amorphous In-Ga oxide (In:Ga = 2:1), In atom (bonded to 6 O; 3.85 Å from the defect) at interstitial H (charge +1; as a hydroxyl; nearest metals Ga at 2.3 Å, In at 2.4 Å, Ga at 2.6 Å, In at 3.0 Å and In at 3.4 Å)
functional: HSE06 on r²SCAN geometries
remark: such values missed their lab check, which had only other elements; a learned potential made the glass
quadrupole coupling C_Q of ¹¹⁵In: -168 MHz

amorphous indium zinc oxide with an atomic In:Zn ratio of 1:2, In atom (bonded to 6 O; 3.80 Å from the defect) at an O vacancy holding one H (charge +1; as H on metal; the missing O was bonded to 2 In and 2 Zn; nearest metals Zn at 1.9 Å, In at 2.1 Å, In at 2.2 Å, Zn at 2.7 Å and Zn at 3.4 Å)
functional: HSE06 on r²SCAN geometries
remark: such values missed their lab check, which had only other elements; a learned potential made the glass; includes a lasting rearrangement of the glass
quadrupole coupling C_Q of ¹¹⁵In: -179 MHz

amorphous indium zinc oxide with an atomic In:Zn ratio of 2:1, In atom (bonded to 5 O; 2.57 Å from the defect) at an O vacancy holding one H (charge +1; as H on metal; the missing O was bonded to 2 In and 1 Zn; nearest metals Zn at 1.8 Å, In at 2.1 Å, In at 2.6 Å, In at 3.7 Å and Zn at 3.8 Å)
functional: r²SCAN
remark: such values missed their lab check, which had only other elements; a learned potential made the glass; includes a lasting rearrangement of the glass
quadrupole coupling C_Q of ¹¹⁵In: 280 MHz
field-gradient asymmetry η: 0.72

amorphous indium gallium oxide with an atomic In:Ga ratio of 3:1, In atom (bonded to 6 O; to 5 O without the defect; 3.76 Å from the defect) at interstitial H (charge -1; as H on metal; nearest metals Ga at 1.6 Å, In at 2.4 Å, In at 3.1 Å, In at 3.3 Å and Ga at 3.6 Å)
functional: r²SCAN
remark: such values missed their lab check, which had only other elements; a learned potential made the glass; usually not the lowest form at this charge; includes a lasting rearrangement of the glass
quadrupole coupling C_Q of ¹¹⁵In: 227 MHz
field-gradient asymmetry η: 0.75

amorphous indium zinc oxide with an atomic In:Zn ratio of 5:1, In atom (bonded to 5 O; 3.27 Å from the defect) at interstitial H (charge -1; as H on metal; nearest metals In at 1.9 Å, In at 1.9 Å, In at 3.1 Å, In at 3.3 Å and Zn at 3.4 Å)
functional: LAK on r²SCAN geometries
remark: such values missed their lab check, which had only other elements; a learned potential made the glass; usually not the lowest form at this charge
quadrupole coupling C_Q of ¹¹⁵In: 194 MHz

amorphous In$_{2}$O$_{3}$, In atom (bonded to 5 O; 3.24 Å from the defect) at interstitial H (charge +1; as a hydroxyl; nearest metals In at 2.4 Å, In at 2.6 Å, In at 2.7 Å, In at 2.9 Å and In at 3.0 Å)
functional: HSE06 on r²SCAN geometries
remark: such values missed their lab check, which had only other elements; a learned potential made the glass
quadrupole coupling C_Q of ¹¹⁵In: 209 MHz

amorphous InGaZnO_x (In/Ga/Zn molar ratio 3/2/1), In atom (bonded to 4 O and 1 H; to 5 O without the defect; 1.86 Å from the defect) at interstitial H (charge -1; as H on metal; nearest metals Zn at 1.7 Å, In at 1.8 Å, In at 2.6 Å, In at 3.3 Å and Ga at 3.7 Å)
functional: HSE06 on r²SCAN geometries
remark: such values missed their lab check, which had only other elements; a learned potential made the glass; usually not the lowest form at this charge
quadrupole coupling C_Q of ¹¹⁵In: -155 MHz

amorphous indium gallium oxide with an atomic In:Ga ratio of 1:1, In atom (bonded to 5 O; 2.99 Å from the defect) at an O vacancy holding two H (charge +2; as one H on metal and a hydroxyl; the missing O was bonded to 2 In and 2 Ga; nearest metals Ga at 2.0 Å, In at 2.3 Å, Ga at 2.3 Å, In at 3.0 Å and In at 3.3 Å)
functional: LAK on r²SCAN geometries
remark: such values missed their lab check, which had only other elements; a learned potential made the glass; the sign means little, as η is near 1
quadrupole coupling C_Q of ¹¹⁵In: 239 MHz

amorphous In-Ga-Zn oxide (In:Ga:Zn = 4:1:1), In atom (with a share of the trapped electrons; neighbours O at 2.13, 2.15 and 2.23 Å; nearest metal In at 2.89 Å; 2.62 Å from the defect) at interstitial H (charge -1; as a hydroxyl; nearest metals In at 2.6 Å, In at 2.7 Å, In at 2.7 Å, In at 2.7 Å and In at 2.7 Å)
functional: r²SCAN
remark: such values missed their lab check, which had only other elements; a learned potential made the glass; the structure isn't a minimum in HSE06; it may ionize in a larger cell; metals trap two of the electrons, and in HSE06 such forms are almost never as stable as charge +1
quadrupole coupling C_Q of ¹¹⁵In: -183 MHz
field-gradient asymmetry η: 0.76

amorphous InGaZnO_x (In/Ga/Zn molar ratio 2/3/1), In atom (bonded to 5 O at 2.08 to 2.25 Å), pristine, quenched model 5
functional: LAK on r²SCAN geometries
remark: such values missed their lab check, which had only other elements; a learned potential made the glass
quadrupole coupling C_Q of ¹¹⁵In: -256 MHz